{"compound": "interstitial molecular H₂ in amorphous InGaZnO₄ quenched at 3 K/ps", "system": "mean over sites beside voids", "method": "HSE06 (relaxed in HSE06) + transition-state theory with r2SCAN prefactors", "remark": "a learned potential made the glass; not checked against measurements", "log10 of the lowest-barrier hop's rate per second (charge 0, H2 moves to another place, at 100 °C)": 0.2}
{"compound": "fourth intermediate in the aqueous cleavage of the Si-N bond of SiF3-NHSiH3 (a cluster model of silicon nitride) by water", "system": "2 further explicit waters, in pure water, associative path; at this point: adduct", "method": "B3LYP-D4/C-PCM", "Si-N distance (bond to the leaving group) [Å]": 1.967, "Si-O distance (new bond) [Å]": 1.630, "angle between the new bond and the bond to the leaving group [degrees]": 87}
{"compound": "wurtzite beryllium monoxide", "system": "substitutional Ag impurity at the Be site", "method": "HSE", "distance from the Ag atom to its nearest neighbour, O (charge -1) [Å]": 2.06, "displacement of the Ag atom from the lattice site (charge -1) [Å]": 0.06, "distance from the Ag atom to its nearest neighbour, O (charge -3) [Å]": 2.11, "displacement of the Ag atom from the lattice site (charge -3) [Å]": 0.13}
{"compound": "magnesium cadmium telluride (Mg₃CdTe₄)", "space_group": "P4̄3m", "system": "carbon dopant on a cadmium site (C_Cd), alloy with ordered site occupancies", "method": "r2SCAN+rVV10", "Bader charge of the C atom (defect charge +2) [e]": -0.80, "Bader charge of the C atom (defect charge +1) [e]": -0.62, "Bader charge of the C atom (defect charge 0) [e]": -0.44, "Bader charge of the C atom (defect charge -1) [e]": -1.00, "Bader charge of the C atom (defect charge -2) [e]": -1.44}
{"compound": "SiH₃ on tetragonal MoSi₂(112), Si-terminated, precovered with (CH₃)₃CN (2.4 nm⁻²)", "system": "1.65 nm² surface supercell", "method": "r2SCAN+rVV10//rev-vdW-DF2", "remark": "the same calculation in rev-vdW-DF2 missed its lab check on clean surfaces", "formation energy (against SiH4(g) and H2(g)) [eV]": -0.54}
{"compound": "trimolybdenum silicide", "space_group": "Pm3̄n", "system": "boron interstitial migration, B surrounded by 1 Si and 4 Mo at the rate-determining saddle point for three-dimensional diffusion", "method": "r²SCAN", "vibrational energy ħω of B in the fixed host (lower of two modes across the path) [meV]": 59, "vibrational energy ħω of B in the fixed host (higher of two modes across the path) [meV]": 99}
{"compound": "theta-aluminium oxide", "system": "magnesium-silicon pair (Mg_Al–Si_Al), charge -1, spin 1/2, on the Al site with 4 O at a mean 1.77 Å and the Al site with 6 O at a mean 1.93 Å, about C1 symmetry, nucleus: Al with 4 O at 1.77 to 1.82 Å, 2.56 Å from the atom with the most spin", "method": "HSE", "remark": "this charge is never the stable one; the isotropic part lacks core polarization", "principal ²⁷Al hyperfine value (smallest in size) [MHz]": 117, "principal ²⁷Al hyperfine value (middle in size) [MHz]": 118, "principal ²⁷Al hyperfine value (largest in size) [MHz]": 161}
{"compound": "diamond cubic Si", "space_group": "Fd-3m", "system": "Au on Si's site next to interstitial Si, net spin 1 μB at charge 0 and 0 μB at charge -1, in a metastable form at charge 0", "method": "HISS", "remark": "it has rearranged away from the named sites; one charge is never the lowest (negative U); such values missed their lab check", "relaxation energy (charge 0, from the geometry of charge -1) [eV]": 0.45, "relaxation energy (charge -1, from the geometry of charge 0) [eV]": 0.42}
{"compound": "Pd-Al compound Pd₂Al₃", "space_group": "P3̄m1", "system": "free-standing (112̄0) nanofilm (thickness 1.05 nm), number of atomic layers N = 5", "method": "r²SCAN", "relaxed interlayer spacing (layers 1 and 2 from the top) [Å]": 2.067, "relaxed interlayer spacing (layers 2 and 3 from the top) [Å]": 2.108, "relaxed interlayer spacing (layers 3 and 4 from the top) [Å]": 2.108}
{"compound": "cubic Y2O3", "space_group": "Ia-3", "system": "Si on Y's site next to interstitial H, charge +1, spin 1/2, on the Y site with 6 O at a mean 2.28 Å, about C1 symmetry, nucleus: O with 1 Si at 1.66 Å and 3 Y at 2.37 to 2.68 Å, 1.66 Å from the atom with the most spin", "method": "PBEsol on HSE06 geometries", "remark": "this charge is never the stable one", "isotropic ¹⁷O hyperfine coupling a [MHz]": -42.3, "axial ¹⁷O hyperfine coupling b (A∥ = a + 2b) [MHz]": -7.76, "quadrupole coupling eQVzz/h of ¹⁷O [MHz]": -3.37, "net spin on the atom (in its Voronoi cell) [electrons]": 0.052}
{"compound": "monoclinic (P21/c) Hf0.5Zr0.5O2 with Al on 3.12% of the cation sites and P on 3.12% of the cation sites", "system": "stress-free, one quasi-random Hf15Zr15AlPO64 cell", "method": "GGA-PBEsol", "mean static permittivity (at fixed strain)": 19.2, "lowest principal static permittivity (at fixed strain)": 16.2, "middle principal static permittivity (at fixed strain)": 19.8, "highest principal static permittivity (at fixed strain)": 21.7}
{"compound": "indium gallium oxide (amorphous, 1 In per 5 Ga)", "system": "O atom (of a hydroxyl; neighbours Ga at 1.97 Å (which has 5 O), Ga at 2.10 Å (5 O), Ga at 2.23 Å (5 O); H at 0.964 Å; 0.96 Å from the defect) at interstitial H (charge -1; as a hydroxyl; nearest metals Ga at 2.6 Å, Ga at 2.6 Å, Ga at 2.7 Å, Ga at 2.8 Å and Ga at 3.0 Å)", "method": "r²SCAN", "remark": "such values missed their lab check; a learned potential made the glass; metals trap two of the electrons, and in HSE06 such forms are almost never as stable as charge +1; includes a lasting rearrangement of the glass", "quadrupole coupling C_Q of ¹⁷O [MHz]": -7.05, "field-gradient asymmetry η": 0.52}
{"compound": "hydroxylated (010) surface of β-Ga₂O₃ with OH densities of 5.8 nm⁻² (terminal) and 5.8 nm⁻² (bridging)", "system": "C atom (in C4H13N2OSn; bonded to 3 H and N; one of 4 alike) of the adsorbed product of the step O-Sn(NMe2)3* + H2O → O-Sn(NMe2)2(OH)* + HNMe2 (earlier: Sn(NMe2)4 binds at O-H and loses NMe2 as HNMe2), coverage 0.73 × 10¹⁴ cm⁻²", "method": "r2SCAN+rVV10", "remark": "the product may have lower forms", "shortest bond length C-H [Å]": 1.09, "longest bond length C-H [Å]": 1.10, "bond length C-N [Å]": 1.45, "height above the adsorbate-free surface's top heavy atom [Å]": 2.9}
{"compound": "reaction AlH3(N(CH3)3)* → AlH2(N(CH3)3)* + H* on Al/Ni-terminated NiAl(110) precovered with 1.2 iPr-amd per nm²", "system": "1.64 nm² cell, iPr-amd: N,N'-diisopropylacetamidinate", "method": "r2SCAN+rVV10//rev-vdW-DF2", "remark": "the same calculation in rev-vdW-DF2 missed its lab check on clean surfaces' barriers", "activation barrier from the adsorbed reactant [eV]": 0.13, "energy of the transition state relative to the gas-phase reactant [eV]": -1.80}
{"compound": "amorphous In-Ga-Zn oxide (In:Ga:Zn = 1:4:1)", "system": "Ga atom (bonded to 5 O; 2.63 Å from the defect) at an O vacancy (charge +2; the missing O was bonded to 2 Ga and 1 Zn; nearest metals Ga at 1.9 Å, Zn at 2.1 Å, Ga at 2.6 Å, Ga at 3.4 Å and Ga at 3.4 Å)", "method": "r²SCAN", "remark": "not checked against measurements; a learned potential made the glass; includes a lasting rearrangement of the glass; without the cell's charged background, about 0.2 eV higher per unit of positive charge; with the core hole its sign may differ", "initial-state Ga 1s binding-energy shift (relative to its element's mean in the defect-free film) [eV]": 0.15, "initial-state Ga 1s binding-energy shift (relative to the same atom without the defect) [eV]": 0.18}
{"compound": "GaMe3 adsorbed on GaN(0001), with three Cl for every four top Ga atoms", "system": "coverage 0.95 per nm², reacted: split into GaC2H6Cl (with Cl from the surface, unbound) and CH3 (on Ga), 1 Ga-C bond opened", "method": "ωB97M-V//r2SCAN+rVV10", "remark": "not checked against measurements; the slab has an unscreened polarization field; other products may be lower", "reactive adsorption energy from the gas (negative if exothermic) [eV]": -0.91}
{"compound": "the reaction Al(acac)* → Al* + acac* on Rh(100)", "system": "acac: acetylacetonate", "method": "harmonic transition-state theory on optB88-vdW//rev-vdW-DF2", "remark": "the same calculation in rev-vdW-DF2 missed its lab check on barriers; DFT didn't follow the whole path", "log10 of the forward rate constant in s⁻¹ (200 °C)": 2.7, "log10 of the forward rate constant in s⁻¹ (300 °C)": 4.5, "log10 of the forward rate constant in s⁻¹ (400 °C)": 5.9, "log10 of the backward rate constant in s⁻¹ (300 °C, per site at unit coverages)": 9.5}
{"compound": "amorphous In-Ga-Zn oxide (In:Ga:Zn = 3:2:1)", "system": "O atom (bonded to 2 In and 1 Ga at 1.82 to 2.22 Å), defect-free, quenched sample 6", "method": "LAK on r2SCAN geometries", "remark": "such values missed their lab check; a learned potential made the glass", "quadrupole coupling C_Q of ¹⁷O [MHz]": 5.18}
{"compound": "aluminum nitride", "system": "scandium-hydrogen pair (Sc_Al–Hᵢ), spin state with total moment 1 μB for defect charge 0 and 0 μB for defect charge -1", "method": "r²SCAN", "remark": "one charge is never the lowest (negative U); this method missed its lab check", "transition level above valence band (0/-1) [eV]": 1.57, "transition level below conduction band (0/-1) [eV]": 3.34}
{"compound": "OH + bare rutile GeO₂(110) system", "system": "intact molecule, surface coverage 0.93 nm^-2", "method": "r2SCAN+rVV10", "remark": "a self-trapped state could be lower; the gap nearly closes, so it's sensitive to the cell and method", "shortest bond from adsorbate O to surface Ge [Å]": 1.79, "shortest hydrogen bond (O-H···O, from the adsorbate's H to the acceptor) [Å]": 2.19, "largest change in O-H bond length on adsorption [Å]": -0.001}
{"compound": "antimony tritelluride", "system": "Sb primary knock-on atom (PKA), tetradymite, 6 Te neighbours, 140 atoms, 0 K, r2SCAN+rVV10 lattice, kick direction [-1 0.13 0.87 0.07], 18° off the nearest bond, impact parameter 0.9 Å at the Te atom 2.8 Å downstream, one simulation after a 32.6 eV kick", "method": "r2SCAN molecular dynamics", "distance of the struck atom from its site (at 7.58 fs) [Å]": 0.54, "distance of the struck atom from its site (at 10.78 fs) [Å]": 0.77, "distance of the struck atom from its site (at 15.81 fs) [Å]": 1.10, "distance of the struck atom from its site (at 23.96 fs) [Å]": 1.52, "distance of the struck atom from its site (at 33.9 fs) [Å]": 1.83, "distance of the struck atom from its site (at 50.28 fs) [Å]": 2.25}
{"compound": "cubic diamond (carbon)", "system": "magnesium-tin pair (Mg_C–Sn_C), energetically preferred configuration in each charge state", "method": "HSE", "relaxation volume (charge +1, Fermi level at the valence band top) [Å³]": 22.0, "relaxation volume (charge +1, Fermi level at the conduction band bottom) [Å³]": 22.9, "slope of the formation energy with tensile biaxial strain in the (001) plane (charge +1, Fermi level at the valence band top, minimum over orientations) [meV/%]": -1169, "slope of the formation energy with tensile biaxial strain in the (001) plane (charge +1, Fermi level at the valence band top, maximum over orientations) [meV/%]": -1123, "slope of the formation energy with tensile strain under uniaxial stress along [110] (charge +1, Fermi level at the valence band top, minimum over orientations) [meV/%]": -757, "slope of the formation energy with tensile strain under uniaxial stress along [110] (charge +1, Fermi level at the valence band top, maximum over orientations) [meV/%]": -401}
{"compound": "hafnium", "space_group": "P6₃/mmc", "system": "vacancy-trapped chlorine", "method": "PBEsol on rescaled r2SCAN geometries", "remark": "not checked against measurements", "log10 of the vacancies per host atom needed to trap half of the Cl (100 °C)": -15.7, "log10 of the vacancies per host atom needed to trap half of the Cl (400 °C)": -9.2, "log10 of the vacancies per host atom needed to trap half of the Cl (800 °C)": -6.2}
{"compound": "H₃O⁺-assisted hydrolysis of the Sn–N bond of Sn(OH)₃-NHSn(OH)₃ (a model cluster for the oxidized tin nitride surface) in water", "system": "extra explicit H2O: 3, etchant: 1 mol/L, reaction type: hydrolysis", "method": "LC-ωPBE-D3(BJ)/SMD//B3LYP-D4", "remark": "this method missed its lab check; the change with temperature is unreliable; rough, as its top isn't a saddle; the metal has fewer neighbors than in many solids, so may react far more easily than its film; the metal may hold too few waters; ωB97M-V's barriers on metals are below measured ones; forms with a further bridge, which can be much lower, were left out", "log10 of the Eyring rate per bond in s⁻¹ (80 °C, 1 mol/L of etchant)": 2.8, "log10 of the Eyring rate per bond in s⁻¹ (160 °C, 1 mol/L of etchant)": 4.6}
{"compound": "GaAs", "space_group": "F-43m", "system": "Se on As's site at the As core of the 30° Shockley partial, Burgers vector 1/6⟨112⟩, line along ⟨110⟩, glide plane (111), core structure: glide set, with its core atoms paired along the line, one defect per 16.0 Å of line", "method": "HSE06 on r2SCAN geometries", "remark": "not checked against measurements", "most stable charge state (at the core, Fermi level at mid-gap) [e]": -1, "most stable charge state (in the bulk, Fermi level at mid-gap) [e]": 1}
{"compound": "TiSi2", "space_group": "Fddd", "system": "randomly placed Ni atoms on Ti sites, 11.9 per 100 lattice sites, or 36% of the Ti sites", "method": "GGA-PBEsol", "root-mean-square displacement of the atoms from their lattice sites [Å]": 0.18, "largest principal strain against the perfect crystal at equal volume (in any cell, uncertain by up to 2 points) [%]": 2.0}
{"compound": "a-WO₃", "system": "reaction W-O + H2O → W-OH + H-O of one molecule with one W-O bond, one bond selected for low ETS, r = 2.06 Å, CN(attacked W) = 6 O, CN(leaving O) = 2 W, θ(W–O–W) = 105°", "method": "r2SCAN+rVV10", "remark": "a learned potential made the glass; other bonds change too; its cells are open ones, with large voids; the molecule falls apart with no barrier; includes a lasting rearrangement of the glass", "zero-point correction to the reaction energy (from the free gas and the empty glass) [eV]": 0.08}
{"compound": "gaseous TeCl(NiPr2)", "system": "name: chloro(diisopropylamido)tellurium", "method": "binary-encounter-Bethe (BEB) theory on G0W0 levels//ωB97X-D3(BJ)", "remark": "not checked against measurements", "total electron-impact ionization cross section at 70 eV [Å²]": 28.9, "total electron-impact ionization cross section at 100 eV [Å²]": 27.7, "total electron-impact ionization cross section at 200 eV [Å²]": 21.3, "total electron-impact ionization cross section at 500 eV [Å²]": 12.2, "total electron-impact ionization cross section at 1000 eV [Å²]": 7.35}
{"compound": "NiSi", "space_group": "Pnma", "system": "randomly placed Al atoms on Si sites, 3.1 per 100 lattice sites, or 6% of the Si sites", "method": "LDA on PBEsol geometries", "density of states at the Fermi level [states/(eV atom)]": 0.25}
{"compound": "gas-phase protolysis Si(CH3)3(N(CH3)2) + CH3C(O)OH → Si(CH3)2(N(CH3)2)(OC(CH3)(O)) + CH4", "method": "r2SCAN-D4//ωB97X-D3(BJ)", "reaction enthalpy at 298 K [kJ/mol]": -120.5}
{"compound": "gallium zinc oxide (amorphous, 1 Ga per 1 Zn)", "system": "O atom (bonded to 2 Ga and 1 Zn; 3.16 Å from the defect) at interstitial H (charge -1; as a hydroxyl; nearest metals Ga at 2.5 Å, Ga at 2.6 Å, Zn at 2.6 Å, Zn at 2.9 Å and Zn at 3.4 Å)", "method": "r²SCAN", "remark": "not checked against measurements; a learned potential made the glass; metals trap two of the electrons; includes a lasting rearrangement of the glass; without the cell's charged background, about 0.2 eV higher per unit of positive charge; with the core hole its sign may differ", "initial-state O 1s binding-energy shift (relative to its element's mean in the defect-free film) [eV]": 0.15, "initial-state O 1s binding-energy shift (relative to the same atom without the defect) [eV]": -0.02}
{"compound": "gas-phase dissociative electron attachment e⁻ + Nb(O)Et3 → NbEt3 + O⁻", "method": "PBE0-D3(BJ)//ωB97X-D3(BJ)", "remark": "not checked against measurements", "thermochemical threshold energy at 0 K [eV]": 6.25}